Simulation summary

Formula	Space group	Functional	Result
RuAlO₄	#113	r²SCAN	current spin polarization along the optimal direction 0.0 %; maximum altermagnetic spin splitting 0.00 eV; mean altermagnetic spin-splitting energy ⟨ΔE⟩ 0.000 eV; altermagnetic (AM) stabilisation energy ΔE = min(E_non-AM) − min(EAM) -2.3 meV per magnetic atom
melilite-type MgCa₂Ge₂O₇	-	r2SCANh	average volume per atom 14 Å³ per atom
CsCrVF6	Imma	r2SCAN+U	formation energy -3.1 eV per atom
FeNi₂SbO₆	#146	r2SCAN+U	total magnetic moment per atom 0.0 μB/atom